DFT results

Ag6ScF12 (space group R-3)
functional: r²SCAN
formation enthalpy: -1.89 eV atom⁻¹

DyCuSn intermetallic (space group P63mc)
functional: r²SCAN
formation enthalpy: -0.68 eV atom⁻¹

CdI2-type GeI2 (space group P-3m1)
functional: rev-vdW-DF2
formation enthalpy: -0.35 eV atom⁻¹
experiment: formation enthalpy -92 kJ/mol (298 K)

TiTa4Nb4 intermetallic (space group I4/mmm)
functional: r²SCAN
formation enthalpy: 0.02 eV atom⁻¹

rhodium selenide Rh3Se8 (space group R-3)
functional: r²SCAN
formation enthalpy: -0.46 eV atom⁻¹

MgCu2-type Al2Ca
functional: r²SCAN
formation enthalpy: -0.36 eV atom⁻¹
experiment: formation enthalpy -100 kJ/mol

PtTeO4 (space group C2/c)
functional: r²SCAN
formation enthalpy: -0.60 eV atom⁻¹

wurtzite-derived WZn3N4
functional: r²SCAN
formation enthalpy: -0.41 eV atom⁻¹